DFT results

| formula | system | theory | reverse activation barrier from the separately adsorbed products [eV] | energy of the transition state relative to the gas-phase reactant [eV] |
|---|---|---|---|---|
| the reaction CH3OH* → CH2OH* + H* on Mo(110) precovered with 2.9 (CH3)3CN per nm² | 1.75 nm² cell | RPBE//rev-vdW-DF2 | 1.35 | 1.45 |